Simulation summary

Calculations on the band of the Mo-Cl stretch of Cl bonded to Mo (mixed with the skeletal bend at Mo bonded to Cl and three O; one mode per cell) at the reacting site after the step O-H* + MoO2Cl2 → O-MoO2Cl* + HCl on Si(100)-(2×1), with one OH and one H on each dimer, and every OH on the same side of the row (1.2 nm² cell) with PBEsol (remark: not checked against measurements; the product may have lower forms) yield an IR intensity per cell with the field normal to the surface of 24 km/mol.